Computed values

r2SCAN+rVV10//rev-vdW-DF2 predicts that CH3CH2CH2CH3/Rh(211) (remark: the same calculation in rev-vdW-DF2 missed its lab check on binding energies; the slab's lower magnetic state isn't used) has a harmonic Gibbs free energy of adsorption at 10 Pa and 200 °C of 0.25 eV, a harmonic Gibbs free energy of adsorption at 10 Pa and 300 °C of 0.48 eV and a harmonic Gibbs free energy of adsorption at 10 Pa and 400 °C of 0.70 eV.
RPBE//rev-vdW-DF2 predicts that HCHO on Ni-terminated δ-Ni2Si(100), indexed with b < a < c (remark: the same calculation in rev-vdW-DF2 missed its lab check on binding energies) has a harmonic Gibbs free energy of adsorption at 10 Pa and 200 °C of 0.82 eV, a harmonic Gibbs free energy of adsorption at 10 Pa and 300 °C of 1.07 eV and a harmonic Gibbs free energy of adsorption at 10 Pa and 400 °C of 1.32 eV.
r2SCAN+rVV10//rev-vdW-DF2 predicts that RuCp2 adsorbed on Ru(0001) (remark: the same calculation in rev-vdW-DF2 missed its lab check on binding energies) has a harmonic Gibbs free energy of adsorption at 10 Pa and 200 °C of -0.29 eV, a harmonic Gibbs free energy of adsorption at 10 Pa and 300 °C of -0.05 eV and a harmonic Gibbs free energy of adsorption at 10 Pa and 400 °C of 0.19 eV.
optB88-vdW//rev-vdW-DF2 gives Al(C2H5)2I on Al-terminated θ-CuAl2(001) (remark: the same calculation in rev-vdW-DF2 missed its lab check on binding energies) a harmonic Gibbs free energy of adsorption at 10 Pa and 200 °C of -0.27 eV, a harmonic Gibbs free energy of adsorption at 10 Pa and 300 °C of 0.00 eV and a harmonic Gibbs free energy of adsorption at 10 Pa and 400 °C of 0.27 eV.
rev-vdW-DF2 gives CO/Mo(111) (remark: this method missed its lab check on binding energies) a harmonic Gibbs free energy of adsorption at 10 Pa and 200 °C of -0.86 eV, a harmonic Gibbs free energy of adsorption at 10 Pa and 300 °C of -0.62 eV and a harmonic Gibbs free energy of adsorption at 10 Pa and 400 °C of -0.38 eV.
rev-vdW-DF2 gives HCHO(ads) on TiSi2(021) (C49 structure, Si termination, a < c < b) (remark: this method missed its lab check on binding energies; the surface itself rearranges) a harmonic Gibbs free energy of adsorption at 10 Pa and 200 °C of -0.56 eV, a harmonic Gibbs free energy of adsorption at 10 Pa and 300 °C of -0.29 eV and a harmonic Gibbs free energy of adsorption at 10 Pa and 400 °C of -0.03 eV.
rev-vdW-DF2 gives the cyclic adsorbate cyclo[C(CHCH3)CHCHCHCH] on an Ir(211) slab (remark: this method missed its lab check on binding energies) a harmonic Gibbs free energy of adsorption at 10 Pa and 200 °C of -2.48 eV, a harmonic Gibbs free energy of adsorption at 10 Pa and 300 °C of -2.17 eV and a harmonic Gibbs free energy of adsorption at 10 Pa and 400 °C of -1.86 eV.
rev-vdW-DF2 gives adsorbed C2H4 on Al/Rh-terminated RhAl(110) (remark: this method missed its lab check on binding energies) a harmonic Gibbs free energy of adsorption at 10 Pa and 200 °C of 0.08 eV, a harmonic Gibbs free energy of adsorption at 10 Pa and 300 °C of 0.32 eV and a harmonic Gibbs free energy of adsorption at 10 Pa and 400 °C of 0.55 eV.
optB88-vdW//rev-vdW-DF2 predicts that an adsorbed Br atom on the Si-terminated TiSi(210) surface (b < c < a) (remark: the same calculation in rev-vdW-DF2 missed its lab check on binding energies) has a harmonic Gibbs free energy of adsorption at 10 Pa and 200 °C of -2.30 eV, a harmonic Gibbs free energy of adsorption at 10 Pa and 300 °C of -2.10 eV and a harmonic Gibbs free energy of adsorption at 10 Pa and 400 °C of -1.90 eV.
r2SCAN+rVV10//rev-vdW-DF2 gives AlH(CH3)2 adsorbed on Al/Ni-terminated NiAl(110) (remark: the same calculation in rev-vdW-DF2 missed its lab check on binding energies) a harmonic Gibbs free energy of adsorption at 10 Pa and 200 °C of -0.80 eV, a harmonic Gibbs free energy of adsorption at 10 Pa and 300 °C of -0.55 eV and a harmonic Gibbs free energy of adsorption at 10 Pa and 400 °C of -0.29 eV.
r2SCAN+rVV10//rev-vdW-DF2 predicts that PH3 adsorbed on Mo/N-terminated β-Mo2N(001) (remark: the same calculation in rev-vdW-DF2 missed its lab check on binding energies) has a harmonic Gibbs free energy of adsorption at 10 Pa and 200 °C of -0.24 eV, a harmonic Gibbs free energy of adsorption at 10 Pa and 300 °C of -0.02 eV and a harmonic Gibbs free energy of adsorption at 10 Pa and 400 °C of 0.20 eV.
optB88-vdW//rev-vdW-DF2 gives MoOBr4 adsorbed on Si-terminated tetragonal MoSi2(112) (remark: the same calculation in rev-vdW-DF2 missed its lab check on binding energies; the surface itself rearranges; some starts fell apart, so it may be short-lived) a harmonic Gibbs free energy of adsorption at 10 Pa and 200 °C of -2.16 eV, a harmonic Gibbs free energy of adsorption at 10 Pa and 300 °C of -1.88 eV and a harmonic Gibbs free energy of adsorption at 10 Pa and 400 °C of -1.61 eV.
rev-vdW-DF2 gives adsorbed SiH4 on Si-terminated tetragonal WSi2(112) (remark: this method missed its lab check on binding energies) a harmonic Gibbs free energy of adsorption at 10 Pa and 200 °C of 0.69 eV, a harmonic Gibbs free energy of adsorption at 10 Pa and 300 °C of 0.86 eV and a harmonic Gibbs free energy of adsorption at 10 Pa and 400 °C of 1.03 eV.
optB88-vdW//rev-vdW-DF2 gives the cyclic surface species cyclo[C(CH2)CHCHCHCH] on the mixed aluminum/scandium-terminated Al3Sc(111) face (remark: the same calculation in rev-vdW-DF2 missed its lab check on binding energies) a harmonic Gibbs free energy of adsorption at 10 Pa and 200 °C of -1.07 eV, a harmonic Gibbs free energy of adsorption at 10 Pa and 300 °C of -0.79 eV and a harmonic Gibbs free energy of adsorption at 10 Pa and 400 °C of -0.51 eV.
rev-vdW-DF2 gives SiI3OC(CH3)(CHC(CH3)(O)) on CoSi2(110) terminated by both Co and Si (remark: this method missed its lab check on binding energies; a lower, chelated state may have been missed) a harmonic Gibbs free energy of adsorption at 10 Pa and 200 °C of -0.54 eV, a harmonic Gibbs free energy of adsorption at 10 Pa and 300 °C of -0.19 eV and a harmonic Gibbs free energy of adsorption at 10 Pa and 400 °C of 0.14 eV.
rev-vdW-DF2 predicts that N2H4/W(110) (remark: this method missed its lab check on binding energies) has a harmonic Gibbs free energy of adsorption at 10 Pa and 200 °C of -0.54 eV, a harmonic Gibbs free energy of adsorption at 10 Pa and 300 °C of -0.28 eV and a harmonic Gibbs free energy of adsorption at 10 Pa and 400 °C of -0.02 eV.